Calculated properties

Pd substituting for W (site 2 of 2) in TiW2NbO8 in Pmm2 (1 in 4) was studied in GGA-PBEsol (remark: doubtful: the average over energy may be far from the value at the Fermi level itself, and can even change the other way), where its density of states within about 0.4 eV of the Fermi level equals 0.409 states/eV per atom.
A Bi atom occupying an Y lattice site in YB6 in Pm-3m, no. 221 (1 out of 8) was studied in r²SCAN, where its density of states within about 0.4 eV of the Fermi level equals 0.178 states/eV per atom.